{"formula": "Ga3Al5As4Sb4", "sg": "No. 160", "xc": "r²SCAN", "energy of formation [eV per atom]": -0.36}
{"formula": "Mg2SnSiP4", "sg": "No. 82", "xc": "GGA-PBEsol", "energy of formation [eV per atom]": -0.35}